DFT results

Within r²SCAN+rVV10 with HSE06 band edges, rhombohedral BaTiO3 (11-20) deposited on tetragonal GeO2 (110) is found to have a band offset VBM(BaTiO3) − VBM(GeO2) of 0.562 eV and a band offset CBM(BaTiO3) − CBM(GeO2) of 0.479 eV.

rhombohedral BiI3 (0001) deposited on hexagonal LaSeF (0001) was studied in r²SCAN+rVV10 with HSE06 band edges, where its band offset VBM(BiI3) − VBM(LaSeF) equals -2.21 eV and its band offset CBM(BiI3) − CBM(LaSeF) equals -2.66 eV.

Within r²SCAN+rVV10 with HSE06 band edges, orthorhombic CaTiO3 (010) deposited on antiperovskite K3OI (100) is found to have a band offset VBM(CaTiO3) − VBM(K3OI) of -0.564 eV and a band offset CBM(CaTiO3) − CBM(K3OI) of 1.01 eV.

Within r²SCAN+rVV10 with HSE06 band edges, monoclinic ZnSiO3 (110) deposited on orthorhombic MoO3 (100) is found to have a band offset VBM(ZnSiO3) − VBM(MoO3) of 0.938 eV and a band offset CBM(ZnSiO3) − CBM(MoO3) of 3.28 eV.

Within r²SCAN+rVV10 with HSE06 band edges, orthorhombic TiP2S6 (110) deposited on tetragonal CaMoO4 (112) is found to have a band offset VBM(TiP2S6) − VBM(CaMoO4) of 1.69 eV and a band offset CBM(TiP2S6) − CBM(CaMoO4) of -0.805 eV.

trigonal MgCl2 (0001) deposited on orthorhombic InS (101) was studied in r²SCAN+rVV10 with HSE06 band edges, where its band offset VBM(MgCl2) − VBM(InS) equals -3.57 eV and its band offset CBM(MgCl2) − CBM(InS) equals 1.55 eV.

Within r²SCAN+rVV10 with HSE06 band edges, orthorhombic MgTi2O5 (001) deposited on trigonal ZrS2 (0001) is found to have a band offset VBM(MgTi2O5) − VBM(ZrS2) of 0.409 eV and a band offset CBM(MgTi2O5) − CBM(ZrS2) of 3.19 eV.

I-42d ZnSnAs2(100) on Fm-3m CaS(100) was studied in r²SCAN+rVV10 with HSE06 band edges, where its band offset VBM(ZnSnAs2) − VBM(CaS) equals 2.09 eV and its band offset CBM(ZnSnAs2) − CBM(CaS) equals -0.667 eV.

hexagonal Si3N4 (0001) deposited on trigonal MgCl2 (0001) was studied in r²SCAN+rVV10 with HSE06 band edges, where its band offset VBM(Si3N4) − VBM(MgCl2) equals 2.91 eV and its band offset CBM(Si3N4) − CBM(MgCl2) equals 1.70 eV.

perovskite KMgH3 (110) deposited on orthorhombic Sr2Ta2O7 (010) was studied in r²SCAN+rVV10 with HSE06 band edges, where its band offset VBM(KMgH3) − VBM(Sr2Ta2O7) equals 2.14 eV and its band offset CBM(KMgH3) − CBM(Sr2Ta2O7) equals 1.40 eV.

Experimentally, the interface of AlN with GaN (wurtzite) has a valence band offset of 0.6 eV (in size, film, GaN grown on AlN, strained). Experimentally, the interface of GaN with AlN has a conduction band offset of 2.05 eV (in size, (0001) face). Within r²SCAN+rVV10 with HSE06 band edges, P63mc AlN(10-10) on P63mc GaN(10-10) is found to have a band offset VBM(AlN) − VBM(GaN) of -0.850 eV and a band offset CBM(AlN) − CBM(GaN) of 1.59 eV.

Within r²SCAN+rVV10 with HSE06 band edges, β-In2S3 (001) deposited on cubic AgCl (100) is found to have a band offset VBM(In2S3) − VBM(AgCl) of -0.342 eV and a band offset CBM(In2S3) − CBM(AgCl) of -0.769 eV.

Within r²SCAN+rVV10 with HSE06 band edges, cubic TlBr (100) deposited on TiO2 (100) (P42/mnm) is found to have a band offset VBM(TlBr) − VBM(TiO2) of 2.96 eV and a band offset CBM(TlBr) − CBM(TiO2) of 1.43 eV.

cubic BP (110) deposited on monoclinic ZnSiO3 (110) was studied in r²SCAN+rVV10 with HSE06 band edges, where its band offset VBM(BP) − VBM(ZnSiO3) equals 2.49 eV and its band offset CBM(BP) − CBM(ZnSiO3) equals -1.11 eV.

Within r²SCAN+rVV10 with HSE06 band edges, rhombohedral AlF3 (10-14) deposited on cubic Ca3SnO (110) is found to have a band offset VBM(AlF3) − VBM(Ca3SnO) of -9.27 eV and a band offset CBM(AlF3) − CBM(Ca3SnO) of 1.24 eV.

Within r²SCAN+rVV10 with HSE06 band edges, Fm-3m MgO(100) on F-43m BAs(100) is found to have a band offset VBM(MgO) − VBM(BAs) of -3.98 eV and a band offset CBM(MgO) − CBM(BAs) of 0.963 eV.

Within r²SCAN+rVV10 with HSE06 band edges, orthorhombic PtO2 (110) deposited on half-Heusler ThNiSn (100) is found to have a band offset VBM(PtO2) − VBM(ThNiSn) of -1.01 eV and a band offset CBM(PtO2) − CBM(ThNiSn) of 0.866 eV.

F-43m SiC(100) on Pm-3m Ca3BiN(100) was studied in r²SCAN+rVV10 with HSE06 band edges, where its band offset VBM(SiC) − VBM(Ca3BiN) equals -1.44 eV and its band offset CBM(SiC) − CBM(Ca3BiN) equals 0.0728 eV.

Within r²SCAN+rVV10 with HSE06 band edges, cubic CsH (110) deposited on monoclinic Ga2O3 (100) is found to have a band offset VBM(CsH) − VBM(Ga2O3) of 2.26 eV and a band offset CBM(CsH) − CBM(Ga2O3) of 1.31 eV.

P4/nmm PrOCl(001) on F-43m InP(100) was studied in r²SCAN+rVV10 with HSE06 band edges (remark: 4f levels left out), where its band offset VBM(PrOCl) − VBM(InP) equals -2.61 eV and its band offset CBM(PrOCl) − CBM(InP) equals 1.90 eV.

P41212 TeO2(101) on I4/mmm CaO2(001) was studied in r²SCAN+rVV10 with HSE06 band edges, where its band offset VBM(TeO2) − VBM(CaO2) equals -0.874 eV and its band offset CBM(TeO2) − CBM(CaO2) equals -1.86 eV.

cubic Mg2Sn (110) deposited on trigonal SiO2 (10-11), coincidence cell 3 was studied in r²SCAN+rVV10 with HSE06 band edges, where its band offset VBM(Mg2Sn) − VBM(SiO2) equals 5.22 eV and its band offset CBM(Mg2Sn) − CBM(SiO2) equals -2.61 eV.

Within r²SCAN+rVV10 with HSE06 band edges, P63mc AlN(10-10) on P3121 Se(10-10) is found to have a band offset VBM(AlN) − VBM(Se) of -1.48 eV and a band offset CBM(AlN) − CBM(Se) of 2.59 eV.

Within r²SCAN+rVV10 with HSE06 band edges, cubic NaCl (100) deposited on cubic AlP (100) is found to have a band offset VBM(NaCl) − VBM(AlP) of -3.87 eV and a band offset CBM(NaCl) − CBM(AlP) of 0.547 eV.